First-principles data

Task: estimate the r2SCAN+rVV10 result for a surface O atom (bonded to 3 Ti, and to Ti of the adsorbate; 1.2 Å below the adsorbate-free surface's top heavy atom) beside the adsorbed product of the step TiCl4 → TiCl3* + Cl* on bare (110)-oriented surface of rutile-structured TiO$_{2}$ (0.87 nm⁻² coverage) (remark: the product may have lower forms).
Answer: shortest O–Ti bond length 1.97 Å, d$_{max}$(O–Ti) 2.17 Å and O(surface)-Ti(adsorbate) bond distance 2.24 Å